YSc5N6 (C2/m), at 300 K / DFT-r2SCAN / κL 14 W m-1 K-1 / κL (isotopically pure) 14 W m-1 K-1 / lattice thermal conductivity at a grain size of 100 nm 8.5 W m-1 K-1 / thermal diffusivity due to phonons 5.4 mm²/s / isochoric heat capacity per unit volume 2.68 MJ/(m³ K) / heat-capacity-weighted anharmonic phonon linewidth as a percentage of frequency 1.7
MgCdTe2 (P3m1) / r2SCAN+rVV10 and r2SCAN / frequency of the most intense Raman mode 103 cm^-1 / integrated intensity of the strongest Raman line as a percentage of the total 63 / Raman efficiency dS/dΩ of the most intense line 3300 ×10⁻⁹ per cm per sr / Raman efficiency (total) 5200 ×10⁻⁹ per cm per sr / mean optical dielectric constant 7.72
tetragonal Ba2MgSi2O7, Mg 2p core-level photoemission, reference: magnesium, in space group 194 / DFT-r2SCAN / VBM-referenced binding energy (BE) 47.77 eV / core-level binding energy shift -1.73 eV / initial-state term of the binding energy shift ΔEB -4.35 eV / final-state contribution to the core-level shift 2.62 eV
half-Heusler ZrRhBi, calculated at 300 K / DFT-r2SCAN / size of cubic forces relative to harmonic forces in per cent for classical thermal motion 14 / percentage share of four-phonon interactions in the scattering of heat-conducting phonons 4 / percentage of lattice thermal conductivity from wave-like tunnelling 0.00